Calculated properties

compound & method & spontaneous polarisation [μC/cm²] \\
\hline
rhombohedral Ba2BiSbO6 & r²SCAN, at 0 K, by one route & 0 \\